Computed values

With r2SCAN+rVV10, we obtain for rhombohedral Sb₂Te₂Se(0001) with a rhombohedral trinickel diselenide (101̄1) overlayer (remark: this method failed a lab check: work of separation) a work of separation of 0.41 J/m².

Calculations on Fm-3m PbSe(110) on F-43m InP(110) with r2SCAN+rVV10 yield a work of separation of 0.98 J/m², a shortest distance across of 2.70 Å and an interface dipole of -0.56 eV.